{"compound": "AuAl", "space_group": "P2_1/m", "system": "Al_Au-V_Au pair, angle between the a and c axes of 92°", "method": "RPBE + transition-state theory with r2SCAN vibrations", "remark": "the same calculation in r2SCAN missed its lab check on diffusion in compounds; a lower path may exist; the path runs obliquely to this direction", "common logarithm of the defect's diffusion coefficient, in cm²·s⁻¹, at 300 °C across (001)": -11.3}
{"compound": "NiSi", "space_group": "Pnma", "system": "Ni_Si-V_Si pair", "method": "PBEsol + transition-state theory with r2SCAN vibrations", "remark": "the same calculation in r2SCAN missed its lab check on diffusion in compounds; its lowest form is Ni vacancy plus 2 × Ni on Si's site; a lower path may exist", "log₁₀ of the defect's own diffusivity parallel to a (cm²/s, not multiplied by defect concentration) at 300 °C": -17.2}
{"compound": "Al vacancy on Al/Cu-terminated D513 Cu2Al3(11-20)", "system": "ideal, unreconstructed surface", "method": "PBEsol + transition-state theory with r2SCAN vibrations", "remark": "the same calculation in r2SCAN missed its lab check on pure metals' adatoms; this ideal face wouldn't be stable in equilibrium", "log10 of the defect diffusion coefficient along [001] in cm²/s at 300 °C": -8.5, "log10 [δ_sD_s (cm³/s)] along [001], 100 °C, stoichiometric compound": -33.2, "log10 [δ_sD_s (cm³/s)] along [001], 300 °C, stoichiometric compound": -25.0, "log10 [δ_sD_s (cm³/s)] along [001], 400 °C, stoichiometric compound": -22.7}
{"compound": "CaSi2", "space_group": "R-3m", "system": "Ca vacancy (V_Ca)", "method": "PBEsol + transition-state theory with r2SCAN vibrations", "remark": "the same calculation in r2SCAN missed its lab check on diffusion in compounds", "log10 of the defect diffusivity in the basal plane in cm²/s at 300 °C": -11.5}
{"compound": "surface vacancy V_Si on Rh/Si-terminated RhSi(100) (B20 phase)", "system": "unreconstructed surface, lowest-energy termination", "method": "PBEsol + transition-state theory with r2SCAN vibrations", "remark": "the same calculation in r2SCAN missed its lab check on pure metals' adatoms", "base-10 logarithm of the defect's surface diffusion coefficient in cm²/s along the faster of two perpendicular axes at 300 °C": -12.5, "log10 of the larger surface mass-transport diffusivity δD (cm³/s) of two orthogonal in-plane directions, at 100 °C for a crystal of stoichiometric composition": -39.1, "log10 of the larger surface mass-transport diffusivity δD (cm³/s) of two orthogonal in-plane directions, at 300 °C for a crystal of stoichiometric composition": -29.0, "log10 of the larger surface mass-transport diffusivity δD (cm³/s) of two orthogonal in-plane directions, at 400 °C for a crystal of stoichiometric composition": -26.2}
{"compound": "IrSi", "space_group": "Pnma", "system": "Ir-Si divacancy", "method": "r2SCAN + transition-state theory with r2SCAN vibrations", "remark": "this method missed its lab check on diffusion in compounds; the perfect crystal would probably distort at 0 K; a lower path may exist; the crystal distorts easily, so it may depend on the cell", "log₁₀ of the defect's own diffusivity parallel to a (cm²/s, not multiplied by defect concentration) at 300 °C": -18.6}
{"compound": "titanium adatom on the aluminum-terminated (001) face of D022-type Al3Ti", "system": "unreconstructed surface, lowest-energy termination", "method": "RPBE + transition-state theory with r2SCAN vibrations", "remark": "the same calculation in r2SCAN missed its lab check on pure metals' adatoms; its lowest form is Ti on Al's site plus Al adatom; uses lower magnetic states in which it wasn't relaxed", "base-10 logarithm of the defect diffusion coefficient (cm²/s) at 300 °C": -16.4, "log10 of the surface diffusion coefficient for mass transport times layer thickness, δD_s in cm³/s, at 100 °C for the stoichiometric crystal": -51.2, "log10 of the surface diffusion coefficient for mass transport times layer thickness, δD_s in cm³/s, at 300 °C for the stoichiometric crystal": -36.4, "log10 of the surface diffusion coefficient for mass transport times layer thickness, δD_s in cm³/s, at 400 °C for the stoichiometric crystal": -32.2}
{"compound": "Mo3Al", "space_group": "Pm-3n", "system": "Al vacancy (V_Al)", "method": "PBEsol + transition-state theory with r2SCAN vibrations", "remark": "the same calculation in r2SCAN missed its lab check on diffusion in compounds", "log10 D_d (D_d in cm²/s, diffusivity of the defect itself, T = 300 °C)": -34.0}
{"compound": "Al3Zr", "space_group": "I4/mmm", "system": "Al vacancy (V_Al), D0_23 structure", "method": "RPBE + transition-state theory with r2SCAN vibrations", "remark": "the same calculation in r2SCAN missed its lab check on diffusion in compounds", "lg D of the migrating defect in the [001] direction (c axis), D in cm² s⁻¹, 300 °C": -10.7}
{"compound": "single silicon atom adsorbed on the Hf/Si-terminated (101) face of Hf2Si in the CuAl2 structure", "system": "unreconstructed surface, lowest-energy termination", "method": "PBEsol + transition-state theory with r2SCAN vibrations", "remark": "the same calculation in r2SCAN missed its lab check on pure metals' adatoms; this ideal face wouldn't be stable in equilibrium", "log10 of the defect diffusion coefficient along [-1-11] in cm²/s at 300 °C": -23.2}
{"compound": "Hf vacancy on Si-terminated C49 HfSi2(021)", "system": "ideal, unreconstructed surface", "method": "r2SCAN + transition-state theory with r2SCAN vibrations", "remark": "this method missed its lab check on pure metals' adatoms; its lowest form is Si vacancy plus Hf vacancy plus Si adatom; a lower path may exist; a lower form of the defect may exist; another, rearranged cut of this plane is lower; this ideal face wouldn't be stable in equilibrium", "log10 of the in-plane defect diffusivity perpendicular to [100] in cm²/s at 300 °C": -30.6, "base-10 logarithm of the surface mass-transport coefficient δD in cm³ s⁻¹ across [100] at 100 °C, stoichiometric material": -67.9, "base-10 logarithm of the surface mass-transport coefficient δD in cm³ s⁻¹ across [100] at 300 °C, stoichiometric material": -46.8, "base-10 logarithm of the surface mass-transport coefficient δD in cm³ s⁻¹ across [100] at 400 °C, stoichiometric material": -41.0}
{"compound": "single silicon adatom on the silicon-terminated (101) face of ThSi2-structured LaSi2", "system": "ideal, unreconstructed surface", "method": "r2SCAN + transition-state theory with r2SCAN vibrations", "remark": "this method missed its lab check on pure metals' adatoms; its lowest form is Si vacancy plus 2 × Si adatom; a lower path may exist; another, rearranged cut of this plane is lower; this ideal face wouldn't be stable in equilibrium", "log10 of the in-plane defect diffusivity perpendicular to [010] in cm²/s at 300 °C": -15.5}
{"compound": "V_Os at the Al-terminated (100) surface of CsCl-type OsAl", "system": "unreconstructed surface, lowest-energy termination", "method": "RPBE + transition-state theory with r2SCAN vibrations", "remark": "the same calculation in r2SCAN missed its lab check on pure metals' adatoms; uses lower magnetic states in which it wasn't relaxed", "base-10 logarithm of the defect diffusion coefficient (cm²/s) at 300 °C": -22.4, "log10 of the surface diffusion coefficient for mass transport times layer thickness, δD_s in cm³/s, at 100 °C for the stoichiometric crystal": -51.2, "log10 of the surface diffusion coefficient for mass transport times layer thickness, δD_s in cm³/s, at 300 °C for the stoichiometric crystal": -36.0, "log10 of the surface diffusion coefficient for mass transport times layer thickness, δD_s in cm³/s, at 400 °C for the stoichiometric crystal": -31.8}
{"compound": "CoSi", "space_group": "P2_13", "system": "Si vacancy (V_Si)", "method": "r2SCAN + transition-state theory with r2SCAN vibrations", "remark": "this method missed its lab check on diffusion in compounds; the vibrations' electronic state is unsure", "log10 D_d (D_d in cm²/s, diffusivity of the defect itself, T = 300 °C)": -10.9}
{"compound": "Cu3Al", "space_group": "Pmmn", "system": "Cu-Al divacancy, with the a axis shorter than b", "method": "RPBE + transition-state theory with r2SCAN vibrations", "remark": "the same calculation in r2SCAN missed its lab check on diffusion in compounds; its lowest form is 2 × Cu vacancy plus Cu on Al's site; a lower path may exist", "log10 of the defect diffusion coefficient along the b axis in cm²/s at 300 °C": -9.3}
{"compound": "hafnium adatom on the aluminum-terminated (101) face of D022-type Al3Hf", "system": "unreconstructed surface, lowest-energy termination", "method": "PBEsol + transition-state theory with r2SCAN vibrations", "remark": "the same calculation in r2SCAN missed its lab check on pure metals' adatoms; its lowest form is Hf on Al's site plus Al adatom; a lower path may exist", "log10 of the in-plane defect diffusivity perpendicular to [010] in cm²/s at 300 °C": -15.8, "base-10 logarithm of the surface mass-transport coefficient δD in cm³ s⁻¹ across [010] at 100 °C, stoichiometric material": -50.4, "base-10 logarithm of the surface mass-transport coefficient δD in cm³ s⁻¹ across [010] at 300 °C, stoichiometric material": -36.2, "base-10 logarithm of the surface mass-transport coefficient δD in cm³ s⁻¹ across [010] at 400 °C, stoichiometric material": -32.3}
{"compound": "Al3V", "space_group": "I4/mmm", "system": "Al interstitial (Al_i), Al3Ti-type structure", "method": "PBEsol + transition-state theory with r2SCAN vibrations", "remark": "the same calculation in r2SCAN missed its lab check on diffusion in compounds; a lower path may exist", "lg D of the migrating defect in the [001] direction (c axis), D in cm² s⁻¹, 300 °C": -9.3}
{"compound": "Rh2Si", "space_group": "Pnma", "system": "Si_Rh-V_Rh pair", "method": "r2SCAN + transition-state theory with r2SCAN vibrations", "remark": "this method missed its lab check on diffusion in compounds", "log₁₀ of the defect's own diffusivity parallel to a (cm²/s, not multiplied by defect concentration) at 300 °C": -13.3}
{"compound": "Nb adatom on Al/Nb-terminated D022 Al3Nb(112)", "system": "ideal, unreconstructed surface", "method": "PBEsol + transition-state theory with r2SCAN vibrations", "remark": "the same calculation in r2SCAN missed its lab check on pure metals' adatoms; its lowest form is Nb on Al's site plus Al adatom; a lower path may exist; uses lower magnetic states in which it wasn't relaxed", "log10 of the in-plane defect diffusivity perpendicular to [11-1] in cm²/s at 300 °C": -16.9, "base-10 logarithm of the surface mass-transport coefficient δD in cm³ s⁻¹ across [11-1] at 100 °C, stoichiometric material": -60.3, "base-10 logarithm of the surface mass-transport coefficient δD in cm³ s⁻¹ across [11-1] at 300 °C, stoichiometric material": -42.6, "base-10 logarithm of the surface mass-transport coefficient δD in cm³ s⁻¹ across [11-1] at 400 °C, stoichiometric material": -37.7}
{"compound": "Ta2Si", "space_group": "I4/mcm", "system": "Ta_Si-V_Si pair", "method": "RPBE + transition-state theory with r2SCAN vibrations", "remark": "the same calculation in r2SCAN missed its lab check on diffusion in compounds; a lower path may exist", "log10 of the defect diffusivity in the basal plane in cm²/s at 300 °C": -51.6}
{"compound": "aluminum vacancy at the aluminum/scandium-terminated (111) face of Al3Sc in the L12 structure", "system": "ideal, unreconstructed surface", "method": "PBEsol + transition-state theory with r2SCAN vibrations", "remark": "the same calculation in r2SCAN missed its lab check on pure metals' adatoms", "base-10 logarithm of the defect diffusion coefficient (cm²/s) at 300 °C": -11.8, "log10 of the surface diffusion coefficient for mass transport times layer thickness, δD_s in cm³/s, at 100 °C for the stoichiometric crystal": -39.7, "log10 of the surface diffusion coefficient for mass transport times layer thickness, δD_s in cm³/s, at 300 °C for the stoichiometric crystal": -28.9, "log10 of the surface diffusion coefficient for mass transport times layer thickness, δD_s in cm³/s, at 400 °C for the stoichiometric crystal": -26.0}
{"compound": "the Ru adatom on hcp Ru(10-11)", "system": "ideal cut, lowest-energy termination", "method": "r2SCAN + transition-state theory with r2SCAN vibrations", "remark": "this method missed its lab check; uses lower magnetic states in which it wasn't relaxed", "log10 of the defect diffusion coefficient along [010] in cm²/s at 300 °C": -11.9, "log10 of the surface diffusion coefficient for mass transport times layer thickness, δD_s in cm³/s, along [010] at 100 °C": -34.2, "log10 of the surface diffusion coefficient for mass transport times layer thickness, δD_s in cm³/s, along [010] at 300 °C": -25.7, "log10 of the surface diffusion coefficient for mass transport times layer thickness, δD_s in cm³/s, along [010] at 400 °C": -23.3}
{"compound": "Pd2Si", "space_group": "P-62m", "system": "Si_Pd-V_Pd pair", "method": "r2SCAN + transition-state theory with r2SCAN vibrations", "remark": "this method missed its lab check on diffusion in compounds; its lowest form is 2 × Pd vacancy plus Si interstitial; the vibrations may not be converged with the k-points; a lower path may exist; the crystal distorts easily, so it may depend on the cell; may be far off, as the crystal is nearly unstable", "log10 of the defect diffusivity in the basal plane in cm²/s at 300 °C": -11.2}
{"compound": "Si adatom on Ru/Si-terminated Pnma Ru2Si(010)", "system": "ideal, unreconstructed surface", "method": "r2SCAN + transition-state theory with r2SCAN vibrations", "remark": "this method missed its lab check on pure metals' adatoms; this ideal face wouldn't be stable in equilibrium", "log10 of the in-plane defect diffusivity perpendicular to [100] in cm²/s at 300 °C": -15.3}
{"compound": "PdAl", "space_group": "P2_13", "system": "Al_Pd-V_Pd pair", "method": "RPBE + transition-state theory with r2SCAN vibrations", "remark": "the same calculation in r2SCAN missed its lab check on diffusion in compounds", "log10 D_d (D_d in cm²/s, diffusivity of the defect itself, T = 300 °C)": -18.2}
{"compound": "Lu adatom on Al-terminated L12 Al3Lu(110)", "system": "unreconstructed surface, lowest-energy termination", "method": "r2SCAN + transition-state theory with r2SCAN vibrations", "remark": "this method missed its lab check on pure metals' adatoms; its lowest form is Lu on Al's site plus Al adatom; uses lower magnetic states in which it wasn't relaxed; this ideal face wouldn't be stable in equilibrium", "log10 of the in-plane defect diffusivity perpendicular to [001] in cm²/s at 300 °C": -12.4, "base-10 logarithm of the surface mass-transport coefficient δD in cm³ s⁻¹ across [001] at 100 °C, stoichiometric material": -35.7, "base-10 logarithm of the surface mass-transport coefficient δD in cm³ s⁻¹ across [001] at 300 °C, stoichiometric material": -26.5, "base-10 logarithm of the surface mass-transport coefficient δD in cm³ s⁻¹ across [001] at 400 °C, stoichiometric material": -23.9}
{"compound": "single Ni vacancy at the mixed Al/Ni-terminated NiAl(211) surface (CsCl type)", "system": "ideal, unreconstructed surface", "method": "r2SCAN + transition-state theory with r2SCAN vibrations", "remark": "this method missed its lab check on pure metals' adatoms", "log10 of the defect diffusion coefficient along [01-1] in cm²/s at 300 °C": -16.7, "log10 [δ_sD_s (cm³/s)] along [01-1], 100 °C, stoichiometric compound": -35.5, "log10 [δ_sD_s (cm³/s)] along [01-1], 300 °C, stoichiometric compound": -26.5, "log10 [δ_sD_s (cm³/s)] along [01-1], 400 °C, stoichiometric compound": -24.0}
{"compound": "Ti5Si3", "space_group": "P6_3/mcm", "system": "Si_Ti-V_Ti pair", "method": "PBEsol + transition-state theory with r2SCAN vibrations", "remark": "the same calculation in r2SCAN missed its lab check on diffusion in compounds; a lower path may exist", "log10 of the defect diffusivity in the basal plane in cm²/s at 300 °C": -26.3}
{"compound": "ScSi", "space_group": "Cmcm", "system": "Sc_Si-V_Si pair", "method": "r2SCAN + transition-state theory with r2SCAN vibrations", "remark": "this method missed its lab check on diffusion in compounds; uses lower magnetic states in which it wasn't relaxed", "log10 of the defect diffusion coefficient along the b axis in cm²/s at 300 °C": -32.7}
{"compound": "HfAl", "space_group": "Cmcm", "system": "Al_Hf-V_Hf pair", "method": "r2SCAN + transition-state theory with r2SCAN vibrations", "remark": "this method missed its lab check on diffusion in compounds; its lowest form is Al vacancy plus 2 × Al on Hf's site; a lower path may exist", "lg D of the migrating defect in the [001] direction (c axis), D in cm² s⁻¹, 300 °C": -19.3}
{"compound": "TiSi", "space_group": "Pnma", "system": "Ti_Si-V_Si pair", "method": "PBEsol + transition-state theory with r2SCAN vibrations", "remark": "the same calculation in r2SCAN missed its lab check on diffusion in compounds", "log10 of the defect diffusion coefficient along the b axis in cm²/s at 300 °C": -14.8}
{"compound": "Ir(331) surface vacancy (fcc)", "system": "ideal, unreconstructed surface", "method": "r2SCAN + transition-state theory with r2SCAN vibrations", "remark": "this method missed its lab check on pure metals' adatoms", "log10 of the in-plane defect diffusivity perpendicular to [-110] in cm²/s at 300 °C": -19.1, "log10 of the surface mass-transport diffusion coefficient δD across [-110] in cm³/s at 100 °C": -47.3, "log10 of the surface mass-transport diffusion coefficient δD across [-110] in cm³/s at 300 °C": -33.8, "log10 of the surface mass-transport diffusion coefficient δD across [-110] in cm³/s at 400 °C": -30.1}